First-principles data

| compound | space group | case | theory | remark | highest-frequency Γ mode without LO–TO splitting [cm⁻¹] |
|---|---|---|---|---|---|
| Cs₂LiBiI₆ | No. 123 | - | PET-OMat-S (machine-learned potential) | without LO-TO splitting | 142 |
| α-titanium | - | -1% equibiaxial strain in (0001) | DFT (PBE) | without LO-TO splitting | 182 |
| Bi6Te5Se | P3m1 | - | PET-OMAD-S+D3(BJ) (machine-learned potential) | without LO-TO splitting | 153 |
| NbMoCSi | No. 25 | - | DFT (PBEsol) | without LO-TO splitting | 643 |